{"compound": "Co₃SrO₄", "space_group": "P4/mmm", "method": "GGA-PBEsol", "remark": "doubtful", "enthalpy of formation [eV atom⁻¹]": -1.3}
{"compound": "ordered CuCdS₀.₅Se₁.₅", "space_group": "Cmmm", "method": "PBEsol+D3(BJ)", "remark": "doubtful: it includes the strain energy of another functional's geometry", "enthalpy of formation [eV atom⁻¹]": -0.1}
{"compound": "Sc4IrPt2Zn", "space_group": "R-3m", "method": "PET-OMAD-S (machine-learned potential)", "enthalpy of formation [eV atom⁻¹]": -1.0}
{"compound": "Zn₂HgSnTe₂Se₂", "space_group": "P1", "method": "HSE", "enthalpy of formation [eV atom⁻¹]": -0.4}